{"formula": "reaction [NbO(H₃SiO₄)(OH)₂(H₂O)₂] + H₄SiO₄ ⇌ [NbO(H₃SiO₄)₂(OH)(H₂O)₂] + H₂O in aqueous solution", "case": "ligand, in any protonation state: silicate", "xc": "LC-ωPBE-D3(BJ)/SMD//B3LYP-D4 with no outer waters", "remark": "not checked against measurements, and ωB97M-V/SMD's mean absolute error on binding constants is 9.3 log units", "logarithm of the equilibrium constant (log_10 K) at 25 °C": 2.5}
{"formula": "reaction [TeO(H₃SiO₄)(OH)₄]⁻ + H₄SiO₄ ⇌ [TeO(H₃SiO₄)₂(OH)₃]⁻ + H₂O in aqueous solution", "case": "ligand, in any protonation state: silicate", "xc": "ωB97M-V/SMD//B3LYP-D4 with no outer waters", "remark": "not checked against measurements, and ωB97M-V/SMD's mean absolute error on binding constants is 9.3 log units", "logarithm of the equilibrium constant (log_10 K) at 25 °C": 0.6, "ΔrG⦵(25 °C) [kJ/mol]": -3.7}
{"formula": "association of [MoO₃(OH)]⁻ with C₄H₆O₅ in aqueous solution, yielding [MoO₂(C₄H₄O₅)(OH)(H₂O)]⁻", "case": "ligand, in any protonation state: L-malate", "xc": "ωB97M-V/SMD//B3LYP-D4 with 12 explicit outer waters", "remark": "not checked against measurements, and ωB97M-V/SMD's mean absolute error on binding constants is 2.5 log units", "logarithm of the equilibrium constant (log_10 K) at 25 °C": 3.4, "ΔrG⦵(25 °C) [kJ/mol]": -19.2}
{"formula": "reaction of [TeO(OH)₂(H₂O)] with C₄H₆O₆ in water to give [Te(C₄H₄O₆)(OH)₂] and 2 H₂O", "case": "ligand, in any protonation state: L-tartrate", "xc": "ωB97M-V/SMD//B3LYP-D4 with no outer waters", "remark": "not checked against measurements, and ωB97M-V/SMD's mean absolute error on binding constants is 9.3 log units", "logarithm of the equilibrium constant (log_10 K) at 25 °C": 6.5, "ΔrG⦵(25 °C) [kJ/mol]": -37.3}
{"formula": "the aqueous equilibrium [Zr(OH)2(H2O)6]²⁺ + C2H4O2 ⇌ [Zr(C2H3O2)(OH)(H2O)5]²⁺ + 2 H2O", "case": "ligand, in any protonation state: acetate", "xc": "ωB97M-V/SMD//B3LYP-D4 with 12 explicit outer waters plus a DLPNO-CCSD(T) correction found without them", "remark": "not checked against measurements, and ωB97M-V/SMD's mean absolute error on binding constants is 2.5 log units", "logarithm of the equilibrium constant (log_10 K) at 25 °C": 3.5}
{"formula": "the aqueous equilibrium [WO3(OH)]⁻ + C2H5NO2 ⇌ [WO2(C2H4NO2)(OH)2]⁻", "case": "ligand, in any protonation state: acetohydroxamate", "xc": "r²SCAN-D4/SMD//B3LYP-D4 with 12 explicit outer waters", "remark": "not checked against measurements, and ωB97M-V/SMD's mean absolute error on binding constants is 2.5 log units", "logarithm of the equilibrium constant (log_10 K) at 25 °C": 5.6}
{"formula": "reaction [Ge(C₂H₄NO₂)(OH)₄]⁻ + C₂H₅NO₂ ⇌ [Ge(C₂H₄NO₂)₂(OH)₃]⁻ + H₂O in aqueous solution", "case": "ligand, in any protonation state: glycinate", "xc": "DLPNO-CCSD(T)/CBS//B3LYP-D4 plus ωB97M-V/SMD solvation with no outer waters", "remark": "not checked against measurements, and ωB97M-V/SMD's mean absolute error on binding constants is 9.3 log units", "logarithm of the equilibrium constant (log_10 K) at 25 °C": 0.4}
{"formula": "the aqueous equilibrium [Ru(OH)4(H2O)2] + C6H8O7 ⇌ [Ru(C6H5O7)(OH)(H2O)2] + 3 H2O", "case": "ligand, in any protonation state: citrate", "xc": "ωB97M-V/SMD//B3LYP-D4 with no outer waters", "remark": "not checked against measurements, and ωB97M-V/SMD's mean absolute error on binding constants is 9.3 log units", "logarithm of the equilibrium constant (log_10 K) at 25 °C": 15.3, "ΔrG⦵(25 °C) [kJ/mol]": -87.4}
{"formula": "the aqueous equilibrium [Pt(OH)4(H2O)2] + C3H4N2 ⇌ [Pt(C3H4N2)(OH)4(H2O)] + H2O", "case": "ligand, in any protonation state: imidazole", "xc": "r²SCAN-D4/SMD//B3LYP-D4 with 12 explicit outer waters", "remark": "not checked against measurements, and ωB97M-V/SMD's mean absolute error on binding constants is 2.5 log units", "logarithm of the equilibrium constant (log_10 K) at 25 °C": 9.6}
{"formula": "aqueous reaction [TaO(OH)₄(H₂O)]⁻ + C₃H₆O₃ → [Ta(C₃H₄O₃)(OH)₄]⁻ + 2 H₂O", "case": "ligand, in any protonation state: L-lactate", "xc": "r²SCAN-D4/SMD//B3LYP-D4 with 12 explicit outer waters", "remark": "not checked against measurements, and ωB97M-V/SMD's mean absolute error on binding constants is 2.5 log units", "logarithm of the equilibrium constant (log_10 K) at 25 °C": 10.1}
{"formula": "the aqueous equilibrium [Zr(OH)4(H2O)2] + C5H9NO2 ⇌ [Zr(C5H8NO2)(OH)3(H2O)] + 2 H2O", "case": "ligand, in any protonation state: L-prolinate", "xc": "PBE0-D3(BJ)/SMD//B3LYP-D4 with 12 explicit outer waters", "remark": "not checked against measurements, and ωB97M-V/SMD's mean absolute error on binding constants is 2.5 log units", "logarithm of the equilibrium constant (log_10 K) at 25 °C": 1.1}